| formula | theory | r_max(Zr–C), adsorbate-internal bonds [Å] | longest carbon-carbon bond length in the adsorbate [Å] |
|---|---|---|---|
| Zr(cyclo[CCHCHCHCH])(N(CH3)2)3 adsorbed on Al-terminated D023-ZrAl3(110) | rev-vdW-DF2 | 2.89 | 1.48 |